DFT results

According to HSE06 + spin-orbit coupling, conduction-band electrons in SiO2 (No. 122) has a Seebeck coefficient (1e+18 cm⁻³ doping, 900 K) of -559 μV K⁻¹, a Seebeck coefficient (1e+19 cm⁻³ doping, 900 K) of -362 μV K⁻¹ and a Seebeck coefficient (1e+20 cm⁻³ doping, 900 K) of -176 μV K⁻¹.